First-principles data

formula  system  theory  remark  impurity segregation energy at the most favourable site with respect to a substitutional lattice site in bulk RuAl (negative = exothermic) [eV]
W at a Ru site of the [-111] Σ7 (321) symmetric tilt grain boundary in RuAl with the CsCl structure  area per solute atom of 1.00 nm²  r2SCAN  not checked against measurements  -0.56